Computed values

When Bi2Ga2Al2S9 in Pbam is calculated with MACE-MPA-0 (machine-learned potential), the B$_{0}$ is 31 GPa.

We ran MACE-MPA-0 (machine-learned potential) on NbWHf₂O₈ in Immm and found that its B$_{0}$ is 182 GPa.

When Al4SbAs3 in P-43m is calculated with rSCAN, the B$_{0}$ is 70 GPa.

We ran PET-OMat-S+D3(BJ) (machine-learned potential) on HfPtSe$_{4}$ in P2/m and found that its B$_{0}$ is 26 GPa.

We ran PET-MAD-S 1.6+D3(BJ) (machine-learned potential) on ZrSiO4 in F-43m and found that its B$_{0}$ is 106 GPa. In experiments on ZrSiO4 (zircon, I41/amd), the bulk modulus is 223.9 GPa (298 K, adiabatic).

We ran DFT (PBEsol) on fcc La and found that its B$_{0}$ is 28 GPa. In experiments on it, the bulk modulus is 24.8 GPa (fcc).

We ran PET-OMat-S (machine-learned potential) on TlAlPAs in R3m and found that its B$_{0}$ is 56 GPa.

We ran PET-OMAD-S (machine-learned potential) on Hf4Ti2CN5 in P-3m1 and found that its B$_{0}$ is 246 GPa.

When As$_{2}$Se$_{3}$ in C2/m is calculated with MACE-MPA-0+D3(BJ) (machine-learned potential), the B$_{0}$ is 23 GPa. Experiment gives As2Se3 (amorphous) a bulk modulus of 14.37 GPa (298 K, adiabatic).

We ran GFN1-xTB (tight binding) on Ga$_{4}$P$_{2}$AsSb in Cm and found that its B$_{0}$ is 62 GPa.

We ran Tersoff (force field) on Ge$_{3}$Si$_{7}$ in Imm2 and found that its B$_{0}$ is 91 GPa.

We ran SevenNet-l3i5+D3(BJ) (machine-learned potential) on CuTaO$_{3}$ in R$\bar{3}$c and found that its B$_{0}$ is 220 GPa.

We ran SevenNet-0+D3(BJ) (machine-learned potential) on 6H-ZnSe (starting from the P63mc structure) and found that its B$_{0}$ is 65 GPa. In experiments on ZnSe (zincblende, F-43m), the bulk modulus is 62.4 GPa.

When LaScB$_{2}$Se$_{6}$ in R$\bar{3}$ is calculated with MACE-MPA-0 (machine-learned potential), the B$_{0}$ is 51 GPa.

When CaPbHf$_{2}$O$_{6}$ in P4/mmm is calculated with DFT (r2SCAN), the B$_{0}$ is 177 GPa.

We ran PET-OMAD-S (machine-learned potential) on Ga3AsSb2 in I-4m2 and found that its B$_{0}$ is 53 GPa.

When Ga2Al3N2As3 in R3m is calculated with PET-MAD-S 1.6 (machine-learned potential), the B$_{0}$ is 95 GPa.

When AlBiFe₂O₆ in R3 is calculated with MACE-MPA-0 (machine-learned potential), the B$_{0}$ is 155 GPa.

We ran MACE-MPA-0 (machine-learned potential) on L12 TiZn$_{3}$ in Pm$\bar{3}$m and found that its B$_{0}$ is 118 GPa.

We ran MACE-MPA-0 (machine-learned potential) on ScInSe$_{3}$ in Cm and found that its B$_{0}$ is 28 GPa.

We ran PET-OMAD-S (machine-learned potential) on HfZr2N3 in Cm and found that its B$_{0}$ is 231 GPa.

When Ga$_{5}$P$_{2}$As$_{2}$Sb in Imm2 is calculated with PET-MAD-S 1.6 (machine-learned potential), the B$_{0}$ is 65 GPa.

We ran SevenNet-0 (machine-learned potential) on InGaAl2O6 in R32 (R32 order with 100% unlike pairs) and found that its B$_{0}$ is 197 GPa.

We ran PET-MAD-S 1.6+D3(BJ) (machine-learned potential) on Ga$_{3}$Al$_{2}$As$_{2}$Sb$_{3}$ in Imm2 and found that its B$_{0}$ is 58 GPa.

When Co$_{3}$PdSi$_{4}$ in R3 is calculated with GFN1-xTB (tight binding), the B$_{0}$ is 163 GPa.

When Zn5S3SeTe in R3m is calculated with Stillinger-Weber (force field), the B$_{0}$ is 99 GPa.

We ran MACE-MPA-0 (machine-learned potential) on AlInO$_{3}$ in R3c and found that its B$_{0}$ is 167 GPa.

We ran DFT (PBEsol) on TiWC in P3m1 and found that its B$_{0}$ is 257 GPa.

When BiNbAs₂I₂ in Imm2 is calculated with PET-OMAD-S (machine-learned potential), the B$_{0}$ is 16 GPa.

When InTl4AlSb6 in Cm is calculated with PET-OMAD-S (machine-learned potential), the B$_{0}$ is 39 GPa.

When LaMg$_{2}$Al$_{3}$ in P6/mmm is calculated with MACE-MPA-0 (machine-learned potential), the B$_{0}$ is 57 GPa.

When IrCo$_{2}$PdSi$_{8}$ in P4/mmm is calculated with MACE-MPA-0 (machine-learned potential), the B$_{0}$ is 161 GPa.